Computed values

| Compound | System | Functional | Remark | Ionization potential [eV] |
|---|---|---|---|---|
| InS | sheet, +6% biaxial strain in its plane | r2SCAN meta-GGA | - | 6.30 |
| WMoO6 | 2D sheet, biaxial in-plane strain ε = +0.8% | DFT (PBEsol) | doubtful | 8.25 |
| MnBi2Se2Te2 | 2D sheet | vdW-DF2 | - | 5.56 |
| AgInI2 | 2D sheet, uniaxially strained by +1.6% along a shortest lattice vector | DFT-LDA | - | 5.41 |
| PbSnS2 | sheet | RPBE | doubtful | 4.81 |
| BiSbTe3 | 2D sheet | HSE06@PBE | - | 5.15 |
| Sn3V2O8 | 2D sheet | HSEsol | - | 6.35 |
| bismuth sulfide | 2D sheet | PBE+D3 | - | 6.43 |
| MoSTe | sheet | PBEsol+D3(BJ) | doubtful | 5.99 |
| In6Se5S | sheet | DFT-LDA | - | 6.29 |
| lanthanum chloride | 2D sheet | HSE06 hybrid DFT | - | 9.21 |
| Mo2S3Se | 2D sheet, biaxial in-plane strain ε = +2% | HSE06 hybrid DFT | doubtful | 6.31 |
| Sn3PbO4 | 2D sheet | HSE06@PBE | doubtful | 6.08 |
| lead selenide | 2D sheet, biaxial in-plane strain ε = +2% | HSE06 hybrid DFT | - | 4.89 |
| BaSb2Te4 | 2D sheet | r2SCAN meta-GGA | - | 5.57 |
| InGaTe2 | sheet | r2SCAN+SOC | doubtful | 5.31 |
| ZrSSe | 2D sheet, biaxial in-plane strain ε = +1% | rSCAN | doubtful | 6.30 |
| GeBiSbTe4 | sheet | HSE06 hybrid DFT | doubtful | 4.87 |
| MoTe4Br | 2D sheet | DFT (PBEsol) | - | 5.06 |
| copper(I) iodide | 2D sheet, -3% in-plane uniaxial strain perpendicular to the shortest lattice vector | DFT (PBE) | - | 4.70 |
| Sn3PbS2Se2 | 2D sheet, biaxial in-plane strain ε = -1.5% | optB88-vdW | doubtful | 4.40 |
| ZrSnS4 | 2D sheet | optB88-vdW | - | 6.80 |
| tin monosulfide | 2D sheet | DFT (PBE) | doubtful | 6.65 |
| Mo2SSe3 | 2D sheet, biaxial in-plane strain ε = +1.5% | PBE+rVV10L | doubtful | 5.39 |